First-principles data

1. monoclinic RhRuCa2O6 (space group C2/m), (110) surface plane, 8.9 Å film: HSE06 (remark: doubtful: it includes the strain energy of another functional's geometry) surface energy 1.67 J/m2
2. InGaP2 (space group Cm), (010) surface, 6.0 Å film: HSE06 surface energy 0.78 J/m2
3. MoSn5 (space group I4/mcm), (100) surface, 3.6 Å film: PBEsol surface energy 0.94 J/m2
4. ε-SnCu3 (space group Pmmn), (001) surface plane, 4.8 Å film: vdW-DF2 (remark: doubtful: it includes the strain energy of another functional's geometry) surface energy 0.24 J/m2
5. In3Al2Sb5 (space group R3m), (11-20) surface, 6.8 Å film: WC (remark: doubtful: it includes the strain energy of another functional's geometry) surface energy 0.53 J/m2
6. BeAg2SnS4 (space group I-42m), (100) surface, 7.9 Å film: HSE06 surface energy 0.72 J/m2
7. cubic AgS2 (space group Pa-3), (001) surface plane, 15.3 Å film: vdW-DF-cx surface energy 0.51 J/m2
8. tetragonal InPd2La2 (space group P4/mbm), (100) surface plane, 11.7 Å film: PBEsol surface energy 1.26 J/m2
9. monoclinic AgRbO2 (space group C2/c), (100) surface plane, 9.8 Å film: HISS (remark: doubtful: it includes the strain energy of another functional's geometry) surface energy 0.49 J/m2
10. tetragonal ZnCu2Br4 (space group I-42m), (101) surface plane, 5.0 Å film: LDA (remark: doubtful: it includes the strain energy of another functional's geometry) surface energy 0.24 J/m2
11. ZrPt8 (space group I4/mmm), (100) surface, 8.4 Å film: HSE06 (remark: doubtful: it includes the strain energy of another functional's geometry) surface energy 2.23 J/m2
12. trigonal Al2Ti6O (space group P-3m1), (10-10) surface plane, 9.9 Å film: r2SCAN surface energy 2.08 J/m2
13. monoclinic Ga5Mg (space group C2/m), (110) surface plane, 7.3 Å film: HSE06 (remark: doubtful: it includes the strain energy of another functional's geometry) surface energy 0.46 J/m2
14. orthorhombic Ga5NPAs3 (space group Imm2), (010) surface plane, 7.6 Å film: r2SCAN surface energy 0.67 J/m2
15. tetragonal Ag4TeSe5 (space group I4/m), (110) surface plane, 6.2 Å film: PET-OMat-S (machine-learned potential) surface energy 0.34 J/m2
16. tetragonal InCu4Au4 (space group I4/m), (100) surface plane, 16.1 Å film: r2SCAN surface energy 0.93 J/m2
17. Lu2Pt (space group Pnma), (010) surface, 9.2 Å film: PET-OMat-S (machine-learned potential) surface energy 0.88 J/m2
18. hexagonal Ag6Y2Ca (space group P6/mmm), (10-10) surface plane, 21.0 Å film: PBEsol surface energy 1.18 J/m2
19. orthorhombic Ag5Ba3 (space group Cmcm), (010) surface plane, 11.6 Å film: MACE-MPA-0 (machine-learned potential) surface energy 0.36 J/m2
20. orthorhombic NiTaGe (space group Pnma), (100) surface plane, 12.4 Å film: LDA (remark: doubtful: it includes the strain energy of another functional's geometry) surface energy 3.26 J/m2
21. tetragonal Ga6Y (space group P4/nbm), (101) surface plane, 9.2 Å film: HSE06 (remark: doubtful: it includes the strain energy of another functional's geometry) surface energy 0.99 J/m2
22. monoclinic Ag2Pd6Pt (space group C2/m), (100) surface plane, 4.1 Å film: EAM (force field) surface energy 1.61 J/m2
23. orthorhombic Fe2SrNAs (space group Cmcm), (100) surface plane, 5.8 Å film: PET-OMat-S (machine-learned potential) surface energy 1.18 J/m2
24. rhombohedral Ru7Nb6 (space group R-3m), (10-11) surface plane, 4.4 Å film: PBEsol surface energy 2.82 J/m2
25. tetragonal Sn2Pb3SeTe4 (space group I4/mmm), (110) surface plane, 12.6 Å film: HSE06 surface energy 0.12 J/m2
26. orthorhombic SnSrS2 (space group Pmn2_1), (100) surface plane, 6.2 Å film: r2SCAN (remark: doubtful: it includes the strain energy of another functional's geometry) surface energy 0.80 J/m2
27. tetragonal Ac2MgO4 (space group I4/mmm), (100) surface plane, 7.9 Å film: r2SCAN surface energy 1.10 J/m2
28. monoclinic ZnHf2Si (space group P2_1/m), (100) surface plane, 9.9 Å film: PBEsol surface energy 2.17 J/m2
29. MgTl2SiSe4 (space group I-42m), (100) surface, 11.9 Å film: r2SCAN surface energy 0.20 J/m2
30. CoPt2Ni (space group R-3m), (11-20) surface, 5.3 Å film: HISS (remark: doubtful: it includes the strain energy of another functional's geometry) surface energy 2.01 J/m2
31. monoclinic AgTeSe4 (space group P2/c), (010) surface plane, 7.9 Å film: PBEsol surface energy 0.51 J/m2
32. tetragonal Ni2HfB2 (space group I4/mmm), (100) surface plane, 8.5 Å film: HSEsol (remark: doubtful: it includes the strain energy of another functional's geometry) surface energy 3.48 J/m2